First-principles data

tin sesquisulfide (#12) by HSE06+D3(BJ) -> calculated band gap 0.0 eV; vs lab value: Sn2S3 (Pnma): band gap = 1.1 eV (single crystal, 300 K, indirect, XPS and IPES)
La₂PAs (#166) by r2SCAN (remark: doubtful: so small a gap may close between the k-points) -> calculated band gap 0.1 eV
CaLa₂Cu (#123) by WC -> calculated band gap 0.0 eV
HfZr₂Se₅S (#8) by HSE06+D3 -> calculated band gap 1.2 eV
SrNiSiGe₂ (#42) by r2SCAN -> calculated band gap 0.0 eV
Rb₂SBr₆ (#225) by PBEsol+D3 -> calculated band gap 1.0 eV
Na₂MgZrSe₄ (#10), +1% biaxial (010) strain at constant perpendicular cell length by HSE12 -> calculated band gap 1.8 eV
InNiSn (#216) by TM -> calculated band gap 0.0 eV